Calculated properties

Calculations on Cu on B's site in BN (F-43m) (charge 0, spin 1, about C2v symmetry, nucleus: B with 4 N at 1.53 to 1.57 Å, 2.65 Å from the atom with the most spin, mean of 4 alike) with PBEsol on HSE06 geometries yield an isotropic ¹¹B hyperfine coupling a of -3.98 MHz, an axial ¹¹B hyperfine coupling b (A∥ = a + 2b) of 0.92 MHz, a quadrupole coupling eQVzz/h of ¹¹B of -0.23 MHz and a net spin on the atom (in its Voronoi cell) of 0.001 electrons.